Computed values

| Compound | Case | Functional | Remark | Share of O in the valence band edge | Share of Ti in the conduction band edge | Share of O in the conduction band edge |
|---|---|---|---|---|---|---|
| (Sc, F) co-doped rutile TiO₂ with 1 Sc replacing Ti and 1 F replacing O in 8 formula units | lowest arrangement found, stress-free, space group Imm2 | r2SCAN+rVV10 | not checked against measurements | 0.97 | 0.93 | 0.06 |